First-principles data

orthorhombic NbIrSi (Pnma, #62), r2SCAN cell and atomic positions, with c > a > b by PBEsol + Boltzmann transport with a constant mean free path (remark: the same calculation in r2SCAN missed its lab check) => apparent carrier density from the size of the mean Hall coefficient at 295 K 2.31 ×10²² cm⁻³, Hall mobility at 295 K per nm of mean free path 0.606 cm²/(V s)
orthorhombic Ti3B4 (Immm, #71), r2SCAN-optimized geometry with lattice parameters a < b < c by PBEsol + Boltzmann transport with a constant mean free path (remark: the same calculation in r2SCAN missed its lab check; so anisotropic that a polycrystal's value can lie far from the mean) => apparent carrier density from the size of the mean Hall coefficient at 295 K 5.61 ×10²² cm⁻³, Hall mobility at 295 K per nm of mean free path 0.803 cm²/(V s)
tetragonal LaPt2B2C (I4/mmm, #139), cell and coordinates from the r²SCAN meta-GGA by HSE06 + Boltzmann transport with a constant mean free path (remark: the same calculation in r2SCAN missed its lab check) => apparent carrier density from the size of the mean Hall coefficient at 295 K 2.63 ×10²² cm⁻³, Hall mobility at 295 K per nm of mean free path 1.82 cm²/(V s)
rhombohedral Li2AgGe (R-3m, #166), cell and coordinates from the r²SCAN meta-GGA by r2SCAN + spin-orbit coupling + Boltzmann transport with a constant mean free path (remark: the same calculation in r2SCAN missed its lab check; so anisotropic that a polycrystal's value can lie far from the mean) => apparent carrier density from the size of the mean Hall coefficient at 295 K 1.46 ×10²² cm⁻³, Hall mobility at 295 K per nm of mean free path 1.86 cm²/(V s)